First-principles data

compound	case	method	remark	stable charge state at the VBM of amorphous InGaZnO4 [e]	stable defect charge for the Fermi level at the bottom of the conduction band of amorphous InGaZnO4 [e]
an O vacancy near the interface of amorphous SiO2 on amorphous InGaZnO4 (model 2)	5.7 Å into the amorphous SiO2 from interface 1	DFT-HSE06	one site in one model; shallow levels aren't counted	2	0.00
oxygen-vacancy–hydrogen complex near the interface of an amorphous Al2O3 film on amorphous InGaZnO4	distance from interface 1 into the amorphous Al2O3: 2.0 Å	TASK	one site in one model; shallow levels aren't counted; the passivant doesn't stay bonded at the defect; includes a wider rearrangement of the stack; its depth differs with its charge	3	1